## uncovered W(110) vs. NH2/NH-terminated amorphous Si3N4 (4.3 and 4.3 per nm² respectively), initial uptake of bis(tert-butylimido)bis(dimethylamido)molybdenum after the inhibitor acetylacetone (enol) (100 Pa; a layer with a one-molecule gap in each cell wherever it stays), P_prec = 10 Pa
transition-state theory on optB88-vdW//r²SCAN+rVV10 (no better than guessing on published processes) results
remark: r2SCAN+rVV10 missed its lab check on sticking probabilities; first steps on ideal surfaces, not a film's selectivity; one patch of a glass that a learned potential made; the limits are for a further step that takes 1 s or no time; the slab has a lower form; this approach missed its lab check on selectivity; uptake on W(110) may be too low
minimum log10 ratio of the uptake rate on W(110) to that on Si3N4 at 150 °C: 17.7
minimum log10 ratio of the uptake rate on W(110) to that on Si3N4 at 250 °C: 11.6
minimum log10 ratio of the uptake rate on W(110) to that on Si3N4 at 350 °C: 7.4
upper bound for the uptake rate on W(110) relative to that on Si3N4, as log10, at 150 °C: 22.3
upper bound for the uptake rate on W(110) relative to that on Si3N4, as log10, at 250 °C: 17.7
upper bound for the uptake rate on W(110) relative to that on Si3N4, as log10, at 350 °C: 14.7